DFT results

B3LYP-D4/C-PCM with 12 explicit outer waters predicts that aqueous [NiF3(H2O)3]⁻ (octahedral, triplet) has a mean bond length from Ni to F of 2.048 Å, a mean bond length from Ni to water of 2.113 Å, a number of hydrogen bonds donated to the outer waters of 6 and a number of hydrogen bonds accepted from the outer waters of 9.
B3LYP-D4/C-PCM with 12 explicit outer waters gives [NiF(H2O)5]⁺ dissolved in water (octahedral triplet, two unpaired electrons) a mean bond length from Ni to F of 2.068 Å, a mean bond length from Ni to water of 2.099 Å, a number of hydrogen bonds donated to the outer waters of 10 and a number of hydrogen bonds accepted from the outer waters of 5.